Computed values

Formula & Space group & Case & Theory & Remark & Result \\
\hline
hydrolysis of the B–F bond in [B(OH)$_{2}$F–F]⁻ by H2O in aqueous solution & - & 3 further explicit waters, in pure water, dissociative path & ωB97M-V/SMD//B3LYP-D4 & this method missed its lab check; the change with temperature is unreliable & Gibbs energy barrier at 80 °C (largest rise from the reactants or any minimum reached first) 66.8 kJ/mol; log10 of the Eyring rate per bond in s⁻¹ (80 °C, in pure water) 3.0; Gibbs energy barrier at 160 °C (largest rise from the reactants or any minimum reached first) 79.7 kJ/mol; log10 of the Eyring rate per bond in s⁻¹ (160 °C, in pure water) 3.3 \\
B3-type GaN with La at 25% cation-site occupancy & - & fully relaxed, single Ga$_{36}$La$_{12}$N$_{48}$ SQS & DFT-PBEsol & not checked against measurements & lattice constant a 4.743 Å \\
an O vacancy in amorphous In-Ga-Zn oxide (In:Ga:Zn = 3:2:1) & - & 174-atom sample no. 8 & DFT-HSE06 & a learned potential made the glass; not checked against measurements & long-range migration barrier from the deepest site (charge +2) 1.37 eV \\
gaseous Fe(thd)3 & - & thd: 2,2,6,6-tetramethyl-3,5-heptanedionato & r2SCAN-D4//PBE0-D3(BJ) & a ground state's spin is unsure & energy of the doublet relative to the sextet 12.7 kJ/mol; energy of the quartet relative to the sextet 56.7 kJ/mol \\
gaseous MoO2Cl2(SMe2) & - & - & PBE0-D3(BJ) & - & Mo-O distance (centre to ligand) 1.673 Å; shortest Mo-Cl distance (centre to ligand) 2.279 Å; longest Mo-Cl distance (centre to ligand) 2.333 Å; Mo-S distance (centre to ligand) 2.644 Å; intrinsic atomic orbital charge on the central Mo 1.53 e; Bader charge on the central Mo 2.47 e \\
cleavage of adsorbed CH$_{2}$NH$_{2}$ into adsorbed CHNH$_{2}$ and one H adatom on the Si-terminated (021) face of TiSi$_{2}$ in the C49 structure (lattice constants ordered a < c < b) & - & - & r2SCAN+rVV10//rev-vdW-DF2 & not checked against measurements & reaction energy (each species adsorbed separately) 0.48 eV \\
clean Cu(111) & - & Cl atom (bonded to 3 Cu of the surface; one of 2 alike) of reacted Cl2 (split into 2 × Cl (on Cu)), areal coverage of 1.14 per square nanometer & PBEsol ΔSCF on r2SCAN+rVV10 geometries & other products may be lower & core-level Cl 2p3/2 binding energy (from the Fermi level, calibrated to one measured line) 198.37 eV \\
HfZrO4 & Pc & Al on Hf's site, polar orthorhombic phase, Hf and Zr in alternate (001) planes, charge +1, spin 1, about C1 symmetry, nucleus: O with 2 Hf at 2.09 to 2.19 Å, 1 Zr at 2.23 Å and 1 O at 2.26 Å, 4.97 Å from the atom with the most spin & DFT-HSE06 & a lower, rearranged state exists & principal ¹⁷O hyperfine value (smallest in size) -0.07 MHz; principal ¹⁷O hyperfine value (middle in size) -0.68 MHz; principal ¹⁷O hyperfine value (largest in size) -86.4 MHz; core-polarization part of the isotropic ¹⁷O hyperfine coupling 24.7 MHz \\
ligand substitution in water (C$_{4}$H$_{4}$O$_{6}$²⁻ + [Ru(H$_{2}$O)$_{6}$]³⁺ ⇌ [Ru(C$_{4}$H$_{4}$O$_{6}$)(H$_{2}$O)$_{4}$]⁺ + 2 H$_{2}$O) & - & ligand, in any protonation state: L-tartrate & r2SCAN-D4/SMD//B3LYP-D4 with no outer waters & the same calculation in ωB97M-V/SMD missed its lab check; the method's mean absolute error on like measurements is 8.8 log units & log10 of the binding constant at 25 °C 26.4 \\
gas-phase ion-pair formation e⁻ + 4-MeC6H4NH2 → C7H8N⁺ (SMILES Cc1ccc([NH])cc1) + H⁻ + e⁻ & - & parent molecule: 4-methylaniline & PBE0-D3(BJ)//ωB97X-D3(BJ) & not checked against measurements & thermochemical threshold energy at 0 K 10.80 eV \\
(0001) face of ruthenium with 25% of its hcp hollows filled by oxygen in a 2×2 superstructure & - & N atom (bonded to 3 H, and to Ru of the surface) of intact adsorbed NH3, areal coverage of 0.99 per square nanometer & r2SCAN on r2SCAN+rVV10 geometries & - & Bader charge of N (ground state) -1.19 e; Bader charge of N (with the core hole, counting its charge) -1.32 e; adsorbate's gain of Bader electrons with the core hole (which overstates the charge transfer) 0.36 \\
low-density a-InGaZnO$_{4}$ (ρ = 4.75 g/cm³) & - & O atom (bonded to 1 In and 2 Ga; 3.72 Å from the defect) at an O vacancy (charge +2; the missing O was bonded to 1 In, 1 Ga and 1 Zn; nearest metals Zn at 2.3 Å, In at 3.3 Å, Ga at 3.3 Å and In at 3.6 Å) & DFT-r2SCAN & such values missed their lab check; a learned potential made the glass & quadrupole coupling C_Q of ¹⁷O 5.39 MHz; field-gradient asymmetry η 0.33 \\